compound & symmetry & case & theory & remark & result \\
\hline
orthorhombic copper palladium oxide (CuPd$_{4}$O$_{5}$) & Ama2, #40 & temperature: 300 & r2SCAN+U & without scattering by electrons or spins & r2SCAN+U Boltzmann-transport lattice thermal conductivity κ$_{l}$ along the highest-κ direction at 300 K 52.19 W/mK; r2SCAN+U BTE mean phonon thermal conductivity at 300 K neglecting phonon-isotope scattering 51.41 W/mK; κ$_{ph}$,a (300 K, r2SCAN+U BTE) 52.19 W/mK; lattice thermal conductivity along the b axis at 300 K (BTE, r2SCAN+U) 40.25 W/mK; r²SCAN+U Boltzmann transport lattice thermal conductivity κ$_{lat}$ along [001] at 300 K 49.74 W/mK \\
cubic Be-Al compound Be$_{2}$Al & Fd$\bar{3}$m, #227 & - & DFT (r2SCAN) & - & atomic volume 10.3 Å³ per atom \\